According to r2SCAN, ZrCuSn [P63/mmc] has a N(E_F) of 0.33 per eV per atom.
According to r2SCAN, Sc2MnRu5B2 [P4/mbm] has a N(E_F) of 0.64 per eV per atom.
According to r2SCAN, SrCo2Al5 [Immm] has a N(E_F) of 0.58 per eV per atom.
At the r2SCAN level, Y₂RhAs₂ [P6₃/mmc] shows a N(E_F) of 0.56 per eV per atom.
According to r2SCAN, Nb₂Ni₃Pt₃ [R32] has a N(E_F) of 0.62 per eV per atom.
At the r2SCAN level, Ag₂AuZn [I4/mmm] shows a N(E_F) of 0.28 per eV per atom.
According to r2SCAN, VCrPt₃ [C2/c] has a N(E_F) of 0.72 per eV per atom.
According to r2SCAN, ScCo₂SiB [I4mm] has a N(E_F) of 0.36 per eV per atom.
According to r2SCAN, ZrWSi [Pnma] has a N(E_F) of 0.36 per eV per atom.
At the r2SCAN level, Hf₄CoCu [P4/mmm] shows a N(E_F) of 0.65 per eV per atom.
At the r²SCAN+rVV10 level, Y₆Te₂S [C2/m] shows a N(E_F) of 0.75 per eV per atom.
At the r2SCAN level, Ti₄GeC₂ [Cmcm] shows a N(E_F) of 0.44 per eV per atom.